First-principles data

When the reaction Y* + PMe3(g) → Y(PMe3)* at a top Y atom (originally bonded to 8 F) on YF3 surface with (010) orientation (A = 1.66 nm² per surface cell) is calculated with r2SCAN+rVV10 (remark: not checked against measurements), the reaction energy of the ligand's uptake is -1.07 eV.
When the gas-phase reaction SnH3(NMe2) → SnH2(NMe2) + H is calculated with PBE0-D3(BJ), the Sn-H distance to the leaving ligand in the reactant is 1.721 Å, the total Wiberg-Mayer bond order to the leaving ligand is 0.90, the relaxed force constant of the bond that breaks is 207 N/m, the Bader charge on the leaving ligand in the reactant is -0.36 e and the electronic dissociation energy to unrelaxed fragments is 302 kJ/mol.
When the gas-phase dissociation ZrCp(NH2) → Zr(NH2) + Cp is calculated with ωB97M-V//ωB97X-D3(BJ) (remark: not checked against measurements; a ground state's spin is unsure), the bond dissociation energy at 0 K is 4.45 eV.
When an adlayer of atomic Cl on Si-terminated ZrSi2(021) (axes c < a < b) (0.92 nm² cell) is calculated with rev-vdW-DF2 (remark: not checked against measurements; the surface itself rearranges), the mean formation energy per adsorbate (8.7 per nm², against Cl2(g)) is -2.08 eV.
When Sn on Cd's site in zinc-blende CdS (space group F-43m) is calculated with DD-RSH-CAM (remark: a charge may not be stable), the transition level above valence band (+2/+1) is 1.92 eV, the transition level below conduction band (+2/+1) is 0.76 eV, the transition level above valence band (+1/0) is 1.99 eV and the transition level below conduction band (+1/0) is 0.69 eV.
We ran LAK on r2SCAN geometries on an In atom (bonded to 5 O; to 4 O without the defect; 2.65 Å from the defect) at interstitial H (charge -1; as a hydroxyl; nearest metals Zn at 2.4 Å, In at 2.7 Å, In at 2.8 Å, Zn at 2.9 Å and In at 2.9 Å) in low-density a-InGaZnO4 model with ρ = 4.75 g·cm⁻³ (remark: such values missed their lab check, which had only other elements; a learned potential made the glass; metals trap two of the electrons, and in HSE06 such forms are almost never as stable as charge +1; includes a lasting rearrangement of the glass) and found that its quadrupole coupling C_Q of ¹¹⁵In is 73 MHz.
We ran r2SCAN+rVV10 on HBr-adsorbed bixbyite In2O3(111) (5.1 HBr/nm², initially bare) (A = 1.78 nm² per surface cell) (remark: a rebuilt layer, which a real surface needn't reach) and found that its mean Bader charge (added Br bonded to 2 In) is -0.57 e and its mean Br-In bond length (added Br bonded to 2 In) is 2.793 Å.
We ran r2SCAN+rVV10 on the reaction Si-N + HF → Si-F + H-N of one molecule with one Si-N bond in hydrogenated amorphous silicon nitride (SiN:H) with 20% H (modelled as Si44N62H26) (at one 1.79 Å bond picked for a low transition state, with the attacked Si bonded to 1 H and 3 N, and the leaving N to 1 H and 2 Si at angles of 109° and 136° to the bond, in the product) (remark: the glass is a bond-switching model; the molecule falls apart with no barrier) and found that its distance from the attacked Si to the leaving N is 2.55 Å, its distance from the attacked Si to the molecule's F is 1.64 Å, its distance from the molecule's F to the transferred H is 2.02 Å and its distance from the leaving N to the transferred H is 1.02 Å.
We ran transition-state theory on r2SCAN+rVV10 on the reaction [C3H8N]* + HfCl4 → Cl* + [C3H8N]HfCl3* at a full inhibitor layer of trimethylamine (bound by NMe3 → C3H8N* + ½ H2; 3.2 per nm²) on clean ruthenium (0001) surface (1.57 nm² supercell, gas pressure 10 Pa) (remark: not checked against measurements; from a constrained structure, not a true saddle; the product can fall back, so it assumes a further step that takes 1 s; the top may be a constrained point on the way into the layer; with estimated vibrations) and found that its log10 of the net rate per site in s⁻¹, ignoring competing reactions (150 °C) is 1.7, its log10 of the net rate per site in s⁻¹, ignoring competing reactions (250 °C) is -0.1 and its log10 of the net rate per site in s⁻¹, ignoring competing reactions (350 °C) is -2.2.
We ran r2SCAN+rVV10 on one Ar atom in borophosphosilicate glass with three B and two P to 14 Si (modelled as Si28B6P4O75) (at one cell's bottleneck, in a ring of 7 Si, 1 B and 8 O atoms, centred 1.64 Å from the nearest atom of the undisturbed glass, closest contact Ar to B 2.52 Å, at the transition state) (remark: the glass is a bond-switching model) and found that its Bader charge of Ar is 0.00 e, its largest displacement of an atom of the glass is 1.85 Å, its strain energy of the glass is 1.08 eV and its strain energy that stays once the gas is removed is 0.14 eV.
When tetragonal (P42/nmc) Hf0.25Zr0.75O2 with Ce on 6.25% of the cation sites (stress-free, one quasi-random Zr23Hf7Ce2O64 cell) is calculated with r2SCAN+rVV10, the volume per cation site is 33.84 Å³.
When trichloro(cyclopentadienyl)hafnium adsorbed on amorphous TiO2 with 4.1 OH per nm² (1.46 nm² cell) is calculated with transition-state theory on ωB97M-V//r2SCAN+rVV10 (remark: not checked against measurements; one patch of a glass that a learned potential made), the Arrhenius activation energy of molecular desorption (250 °C) is 1.81 eV, the log10 of the rate constant of molecular desorption in s⁻¹ (150 °C) is -2.3, the log10 of the rate constant of molecular desorption in s⁻¹ (250 °C) is 1.8, the log10 of the rate constant of molecular desorption in s⁻¹ (350 °C) is 4.6 and the log10 of the rate constant of molecular desorption in s⁻¹ (450 °C) is 6.6.
When a polar o-phase (Pca21) Hf0.5Zr0.5O2 (001) film with 6 layers of metal ions and vacuum on both sides (c-axis polarization, plane-by-plane Hf/Zr alternation, 1×2 surface supercell, 1 extra O²⁻ on the positive surface and as many missing from the negative surface per 53 Å²) is calculated with one-shot HSE06 on r2SCAN+rVV10 orbitals and geometries (remark: not checked against measurements), the energy of the crystal that it was cut from relative to the bulk monoclinic (P21/c) phase is 66.7 meV per cation.
We ran r2SCAN+rVV10 on the etch step (*O)3Si(NH2) + HCl(g) → (*O)3SiCl + NH3(g) (HCl replacing NH2) on (101)-oriented α-cristobalite SiO2 with 4.9 single surface silanol groups per square nanometer (1.63 nm² slab model) (remark: not checked against measurements; a lower adsorbed state, with the proton already passed, may exist) and found that its adsorption energy before reaction (negative if bound) is -0.50 eV.
When Si3H8/IrSi(011), Si-terminated, axes b < a < c is calculated with optB88-vdW//rev-vdW-DF2 (remark: the same calculation in rev-vdW-DF2 missed its lab check; some starts fell apart, so it may be short-lived), the adsorption energy (negative if bound) is -0.63 eV and the formation energy (against SiH4(g) and H2(g)) is -0.43 eV.
We ran HISS on intact Zn–O bond near the amorphous HfO2/amorphous InGaZnO4 interface (0.4 Å into the amorphous HfO2 from interface 1, total charge 0, reaction: among the atoms of Zn-O + HF, a step that breaks Ga-O, Ga-O, Zn-O, Zn-O, O-H, Hf-O and Hf-O and forms Zn-O, O-H and Hf-O) (remark: one path at one site in one model; not checked against measurements) and found that its energy of the initial state relative to the neutral site alone and HF in the gas is -1.38 eV and its energy of the final state relative to the neutral site alone and HF in the gas is -1.75 eV.
We ran r2SCAN+rVV10 on one N2 molecule in organosilicate glass (SiCOH) with one methyl group to three Si (modelled as Si30C10O55H30) (at one cell's lowest site, centred 2.64 Å from the nearest atom of the undisturbed glass, closest contact N to H 2.83 Å) (remark: not checked against measurements; the glass is a bond-switching model) and found that its solution energy (from the free gas, negative if bound) is -0.23 eV and its zero-point correction to the solution energy is 0.02 eV.
When perovskite SrTiO3 with 1 Ti replaced by Si in a supercell of 8 formula units (SG R-3, σ_ij = 0, pseudocubic a ≤ b ≤ c) is calculated with PBEsol on r2SCAN+rVV10 geometries (remark: not checked against measurements), the mean Born effective charge of Si along a is 5.23 e, the mean Born effective charge of Si along b is 5.23 e, the mean Born effective charge of Si along c is 5.23 e, the mean Born effective charge of O along a is -3.15 e, the mean Born effective charge of O along b is -3.15 e and the mean Born effective charge of O along c is -3.15 e.
When the reaction [C4H12NSi]H* + Hf(NMe2)4 → [C4H12NSi]Hf(NMe2)3* + HNMe2 (Hf(NMe2)4 = tetrakis(dimethylamido)hafnium) at a full inhibitor layer of bis(dimethylamino)dimethylsilane (bound by SiMe2(NMe2)2 + 2 H* → SiC4H13N* + C2H7N; 2.0 per nm²) on amorphous WO3 slab with a surface OH density of 4.1 per nm², modeling the native oxide on tungsten (1.46 nm² supercell, gas pressure 10 Pa) is calculated with transition-state theory on ωB97M-V//r2SCAN+rVV10 (remark: not checked against measurements; one patch of a glass that a learned potential made; other bonds change too; the reference layer relaxed to a lower form; with estimated vibrations), the Arrhenius activation energy of desorption of the gaseous product (250 °C) is 0.93 eV and the log10 of the rate constant of desorption of the gaseous product in s⁻¹ (250 °C) is 8.2.
When the gas-phase DEA reaction C2F3 + e⁻ → CF2C⁻ + F (parent molecule: trifluorovinyl radical) is calculated with ωB97M-V//ωB97X-D3(BJ) (remark: not checked against measurements), the thermochemical threshold energy at 0 K is 2.17 eV.
We ran r2SCAN+rVV10 on the reaction Hf(OtBu)4 → C16H35HfO4* + H* (by C-H scission; Hf(OtBu)4 = tetrakis(tert-butoxo)hafnium) at a full inhibitor layer of butanal (bound by butanal → C4H7O* + ½ H2; 4.0 per nm²) on clean tungsten (110) surface (slab cell with a surface area of 1.48 nm²) (remark: not checked against measurements) and found that its transition-state energy (relative to the separated reactants) is 1.80 eV, its activation barrier (from the adsorbed state) is 2.58 eV, its shift of the transition-state energy by the inhibitor (inhibited less uninhibited surface, each at its best site) is 4.71 eV and its reaction energy (from the separated reactants to the adsorbed products) is 0.96 eV.
When the C–Cu complex (C_O–Cu_i) in alpha-Al2O3 (space group R-3c) (defect charge -1, C1 point symmetry) is calculated with HSE06 at r2SCAN's lattice, the mean distance from C to 3 Al neighbours (for the defect's C) is 1.885 Å.
When tetragonal (P42/nmc) ZrO2 with Al on 18.8% of the cation sites and compensating vacancies on 4.69% of the O sites (stress-free, one quasi-random Zr26Al6O61 cell) is calculated with r2SCAN+rVV10 (remark: the tetragonal cell is distorted, and is tetragonal only on average), the mean Born effective charge of Al is 3.26 e, the mean Born effective charge of Zr is 5.18 e and the mean Born effective charge of O is -2.53 e.
When the Sn–H complex (Sn_Ga–H_i) in wurtzite GaN (charge 0, atom: Sn with 1 H at 1.82 Å and 4 N at 2.08 to 2.11 Å, part of the defect) is calculated with r2SCAN meta-GGA, the Bader charge of Sn (ground state) is 2.01 e.